Calculated properties

formula, theory, remark, result
Fm3̄m Mg₂Si(110) on top of F4̄3m GaN(110), r²SCAN+rVV10, -, work of separation 2.22 J m-2; minimum interfacial distance 2.09 angstrom; interface dipole barrier -0.17 eV
P4/mmm NbRu(101) on top of Fm3̄m NaH(100), r²SCAN+rVV10, this method failed a lab check: work of separation, work of separation 1.20 J m-2
P4̄2₁c Pd₄Se(100) on top of R3̄m RbLuSe₂(101̄4), r²SCAN+rVV10, this method failed a lab check: work of separation, work of separation 1.38 J m-2
Cmcm HfGe₂(010) on top of F4̄3m BN(110), r²SCAN+rVV10, this method failed a lab check: work of separation, work of separation 2.09 J m-2
R-3c LaAlO3(10-14) on Pnma Sb2S3(100), r²SCAN+rVV10, -, work of separation 0.70 J m-2; minimum interfacial distance 2.22 angstrom; interface dipole barrier -0.36 eV
Fm3̄m HoN(100) on top of Pm3̄m LaAlO₃(100), r²SCAN+rVV10, -, work of separation 1.40 J m-2; minimum interfacial distance 1.98 angstrom; interface dipole barrier -0.23 eV
Pnma NiGe(011) on top of Pmmn Cu₃Al(100), r²SCAN+rVV10, -, work of separation 2.36 J m-2; minimum interfacial distance 2.29 angstrom; ΔΦ (NiGe relative to Cu₃Al) -0.08 eV
Fd3̄m Si(100) on top of Cmcm Gd₃NbO₇(010), r²SCAN+rVV10, -, work of separation 1.31 J m-2; minimum interfacial distance 1.67 angstrom; interface dipole barrier 1.28 eV